Simulation summary

With r2SCAN+rVV10, we obtain for monoclinic PdAu2Bi4 (C2/m) an Au quadrupolar coupling constant CQ (absolute value) of 64.1 MHz and a max. NQR freq. (Au) of 37.0 MHz. Calculations on orthorhombic Y2RuAuGa4 (Amm2) with r2SCAN yield an Au quadrupolar coupling constant CQ (absolute value) of 260 MHz and a max. NQR freq. (Au) of 132 MHz. With r2SCAN, we obtain for tetragonal Y2ScZn (P4mm) a Zn quadrupolar coupling constant CQ (absolute value) of 2.25 MHz and a max. NQR freq. (Zn) of 0.661 MHz. Calculations on triclinic Rb2HgGa2Cl6 (P-1) with r2SCAN+rVV10 yield a Hg quadrupolar coupling constant CQ (absolute value) of 65.5 MHz and a max. NQR freq. (Hg) of 36.3 MHz. Calculations on tetragonal Ba2Ag3AuZn4 (P-4m2) with r2SCAN yield an Au quadrupolar coupling constant CQ (absolute value) of 324 MHz and a max. NQR freq. (Au) of 162 MHz. Calculations on Ca2Pd5Au2In (P4/mbm) with r2SCAN yield an Au quadrupolar coupling constant CQ (absolute value) of 408 MHz and a max. NQR freq. (Au) of 211 MHz. With r2SCAN, we obtain for monoclinic Mg8Pd2Au (C2/m) an Au quadrupolar coupling constant CQ (absolute value) of 104 MHz and a max. NQR freq. (Au) of 55.6 MHz. Calculations on BaAuInAl2 (I4mm) with r2SCAN yield an Au quadrupolar coupling constant CQ (absolute value) of 50.9 MHz and a max. NQR freq. (Au) of 25.5 MHz. With r2SCAN, we obtain for orthorhombic PdAg4Au2 (Cmmm) an Au quadrupolar coupling constant CQ (absolute value) of 210 MHz and a max. NQR freq. (Au) of 106 MHz. Calculations on TiIrSi (Pnma) with r2SCAN yield an Ir quadrupolar coupling constant CQ (absolute value) of 158 MHz and a max. NQR freq. (Ir) of 82.1 MHz. With r2SCAN, we obtain for tetragonal ScIr4Sn6 (I-42m) an Ir quadrupolar coupling constant CQ (absolute value) of 86.5 MHz and a max. NQR freq. (Ir) of 47.1 MHz. Calculations on monoclinic Ti8Mo2Os (C2/m) with r2SCAN yield an Os quadrupolar coupling constant CQ (absolute value) of 172 MHz and a max. NQR freq. (Os) of 91.0 MHz. Calculations on KAu(SeO4)2 (C2/m) with r2SCAN yield an Au quadrupolar coupling constant CQ (absolute value) of 70.3 MHz and a max. NQR freq. (Au) of 36.1 MHz. Calculations on monoclinic Ca2HgBr6 (C2/m) with r2SCAN+rVV10 yield a Hg quadrupolar coupling constant CQ (absolute value) of 26.8 MHz and a max. NQR freq. (Hg) of 13.6 MHz. With r2SCAN, we obtain for Cu2Au2Zn3 (R-3m) an Au quadrupolar coupling constant CQ (absolute value) of 37.2 MHz and a max. NQR freq. (Au) of 18.6 MHz. With r2SCAN, we obtain for tetragonal CuAuZn2 (I4/mmm) an Au quadrupolar coupling constant CQ (absolute value) of 30.1 MHz and a max. NQR freq. (Au) of 15.1 MHz. Calculations on hexagonal LaAuSn (P63mc) with r2SCAN yield an Au quadrupolar coupling constant CQ (absolute value) of 276 MHz and a max. NQR freq. (Au) of 138 MHz. With r2SCAN, we obtain for rhombohedral Ni2IrPt2 (R-3m) an Ir quadrupolar coupling constant CQ (absolute value) of 86.0 MHz, a max. NQR freq. (Ir) of 43.0 MHz, a principal EFG component Vzz at the Pt site of 1.87 ×10²¹ V/m² and a platinum electric field gradient (EFG) asymmetry parameter of 0.00. With r2SCAN, we obtain for rhombohedral CaAu2Ga (R-3m) an Au quadrupolar coupling constant CQ (absolute value) of 274 MHz and a max. NQR freq. (Au) of 137 MHz. Calculations on Rb2OsCl6 (I4/mmm) with r2SCAN+rVV10 yield an Os quadrupolar coupling constant CQ (absolute value) of 729 MHz and a max. NQR freq. (Os) of 364 MHz. Calculations on LiHgPd2F8 (C2/m) with r2SCAN yield a Hg quadrupolar coupling constant CQ (absolute value) of 149 MHz and a max. NQR freq. (Hg) of 76.7 MHz. Calculations on tetragonal CoNiPd6 (P4/mmm) with r2SCAN yield a Ni quadrupolar coupling constant CQ (absolute value) of 10.3 MHz and a max. NQR freq. (Ni) of 5.17 MHz. Calculations on ScAu2Sn (Cmcm) with r2SCAN yield an Au quadrupolar coupling constant CQ (absolute value) of 165 MHz and a max. NQR freq. (Au) of 85.7 MHz. With r2SCAN, we obtain for Ba3Ru2IrO9 (R-3m) an Ir quadrupolar coupling constant CQ (absolute value) of 402 MHz and a max. NQR freq. (Ir) of 201 MHz.